First-principles data

Calculations on wurtzite AlP (P63mc) with r2SCAN yield a lowest ω_opt(Γ) (< 0 if imaginary) of 111.6 cm⁻¹, an orientationally averaged electronic relative permittivity εr,∞ of 7.378, a directionally averaged long-wavelength refractive index of 2.716 and a double refraction (ne − no) of 0.055. Experiment gives AlP (F-43m) an electronic permittivity of 7.5 (300 K). Experiment gives AlP (zincblende, F-43m) a refractive index of 3 (at 500 nm).
Calculations on a sheet of SnGeSe2 (+1% uniaxial strain along a shortest lattice vector) with LDA yield a lowest ω_opt(Γ) (< 0 if imaginary) of 61.94 cm⁻¹.
Calculations on AgThCuS3 (Cmcm) (on the lattice of KThCuS3) with r2SCAN yield a lowest ω_opt(Γ) (< 0 if imaginary) of 31.91 cm⁻¹.
Calculations on La2GaInO6 (P4/mmm) with MACE-MPA-0 (machine-learned potential) yield a lowest ω_opt(Γ) (< 0 if imaginary) of -156.6 cm⁻¹.
With LDA, we obtain for Zn5HgS6 (P3m1) a lowest ω_opt(Γ) (< 0 if imaginary) of 27.33 cm⁻¹.
With MACE-MPA-0 (machine-learned potential), we obtain for In2Al3NAs4 (Cm) a lowest ω_opt(Γ) (< 0 if imaginary) of 56.72 cm⁻¹.
With PET-OMAD-S (machine-learned potential), we obtain for wurtzite InSb (-1.5% uniaxial strain along [1-100]) a lowest ω_opt(Γ) (< 0 if imaginary) of 30.90 cm⁻¹.
With MACE-MPA-0 (machine-learned potential), we obtain for AlLaSrO₄ (I4mm, tetragonal) a lowest ω_opt(Γ) (< 0 if imaginary) of 110.3 cm⁻¹.
Calculations on ZrSiC₂ (P6₃mc, hexagonal) with SevenNet-0 (machine-learned potential) yield a lowest ω_opt(Γ) (< 0 if imaginary) of 68.08 cm⁻¹.
With PBE, we obtain for Se (P3121) (remark: doubtful: it relaxed to a cell whose proportions differ from the given one's by over 8%) a lowest ω_opt(Γ) (< 0 if imaginary) of 95.63 cm⁻¹.
With PBE, we obtain for SrCaO2 (R-3m) (at 4 GPa) a lowest ω_opt(Γ) (< 0 if imaginary) of 140.9 cm⁻¹.
With SevenNet-l3i5 (machine-learned potential), we obtain for GeSi₃ (P3m1, trigonal) (at 1 GPa) a lowest ω_opt(Γ) (< 0 if imaginary) of 106.8 cm⁻¹.
With PBEsol, we obtain for Sn (P6₃/mmc, hexagonal) a lowest ω_opt(Γ) (< 0 if imaginary) of 27.36 cm⁻¹.
Calculations on Mg3ZnO4 (Pm-3m) with PBEsol yield a lowest ω_opt(Γ) (< 0 if imaginary) of 182.2 cm⁻¹ and an orientationally averaged electronic relative permittivity εr,∞ of 3.713.
Calculations on SnIn₂HgMg₂ (Pm, monoclinic) with MACE-MPA-0 (machine-learned potential) yield a lowest ω_opt(Γ) (< 0 if imaginary) of 19.39 cm⁻¹.
Calculations on ZnMgO₂ (P4̄m2, tetragonal) (+5.4% shear strain between [110] and [001]) with PET-OMat-S (machine-learned potential) yield a lowest ω_opt(Γ) (< 0 if imaginary) of 109.5 cm⁻¹.